DFT-r2SCAN run on Ba2PdCu (space group P21/m) finished: interband imaginary permittivity ε″ at 3 eV = 10, interband imaginary permittivity ε″ at 5 eV = 2.9
DFT-r2SCAN run on Sc₅Pt₆In (space group Immm) finished: average Sc Bader charge = 1.69 e, average Pt Bader charge = -1.50 e, average In Bader charge = 0.57 e
DFT-r2SCAN run on Sc₃Ni₅Ga₆ (space group Pmmn) finished: cell volume per atom = 14.6 Å³ per atom
DFT-r2SCAN run on SrAg₂Au (space group R3m) finished: reflectivity (450 nm) = 55 %, reflectivity (550 nm) = 63 %, reflectivity (633 nm) = 66 %, reflectivity (650 nm) = 68 %